At the hybrid DFT (HSE06) level, K₃FeP₂O₈ [P3̄m1, trigonal] shows a calculated band gap Eg of 3.2 eV.

According to DFT (r2SCAN), Ag2AuAl [I4/mmm] has an ε2^inter(3 eV) of 4.8 and an ε2^inter(5 eV) of 4.2.

At the hybrid DFT (HSE06) level, NbCaSbO₆ [P3̄1c, trigonal] shows a calculated lowest direct bandgap of 4.49 eV, a calculated Eg^SOC of 4.42 eV and a calculated smallest same-k valence-to-conduction gap with SOC of 4.48 eV.

According to r2SCAN+rVV10, Ba₆SbSe₂I₃ [C2/m, monoclinic] has a density of electronic states at εF of 0.37 per eV per atom.

At the DFT (r2SCAN) level, Ga₂Rb₃F₉ [P6₃/mmc, hexagonal] shows a Ga–F nearest-neighbor distance of 1.82 Å and a Rb–F nearest-neighbor distance of 2.98 Å.

According to DFT (r2SCAN), ZnTa₂P₆O₂₁ [P2₁/c, monoclinic] has an O 2p orbital occupancy per atom of 5.0 and a VBM-referenced center of mass of the occupied O 2p partial DOS of -3.35 eV.

According to r2SCAN+U+rVV10, CoBr₂·2H₂O [C2/m, monoclinic] has an EFG tensor eigenvalue Vzz for Br of -9.74 ×10²¹ V/m², a Br-site field-gradient asymmetry parameter of 0.50, an abs(CQ) for Br of 72.7 MHz and a highest Br NQR frequency of 37.8 MHz.

According to r2SCAN+rVV10, CH₄FrN₃ [Pnma, orthorhombic] has a conduction-band effective mass of 0.70 m0.